{"compound": "VIr2Rh", "space_group": "P4/mmm", "method": "DFT (PBEsol)", "density of states within about 0.4 eV of the Fermi level [states/eV per atom]": 0.673, "highest zone-centre vibration of the computed cell [cm⁻¹]": 264.5, "energy of mixing from VIr3 and VRh3 in the Pm-3m structure [meV/atom]": -7.395}
{"compound": "orthorhombic Pb2Fe", "space_group": "Fmmm", "method": "v2-sregTM", "density of states within about 0.4 eV of the Fermi level [states/eV per atom]": 0.639, "largest spin moment on one atom [μB]": 2.439}
{"compound": "tetragonal ordered Sn0.375Ge0.625", "space_group": "I-42m", "method": "vdW-DF3-opt2", "density of states within about 0.4 eV of the Fermi level [states/eV per atom]": 0.466}
{"compound": "orthorhombic Co2Ti3Ta", "space_group": "Fmm2", "method": "vdW-DF3-opt2", "density of states within about 0.4 eV of the Fermi level [states/eV per atom]": 1.332, "energy of mixing from Ta2Co and Ti2Co in the I4/mcm structure [meV/atom]": 13.89}
{"compound": "CsCl-type CoSi", "space_group": "Pm-3m", "method": "PBEsol+SOC", "density of states within about 0.4 eV of the Fermi level [states/eV per atom]": 0.692, "largest spin moment on one atom [μB]": 0.513, "largest orbital moment on one atom, in size [μB]": 0.013}
{"compound": "β-Sn", "space_group": "I41/amd", "method": "hybrid DFT (HSE06)", "density of states within about 0.4 eV of the Fermi level [states/eV per atom]": 0.416}
{"compound": "cubic ordered Hf0.5Zr0.5Mo2", "space_group": "F-43m", "method": "DFT (PBEsol)", "density of states within about 0.4 eV of the Fermi level [states/eV per atom]": 0.600, "highest zone-centre vibration of the computed cell [cm⁻¹]": 338.6}
{"compound": "trigonal ordered Sn0.5Ge0.5C2", "space_group": "P3m1", "method": "DFT (LDA)", "density of states within about 0.4 eV of the Fermi level [states/eV per atom]": 0.170}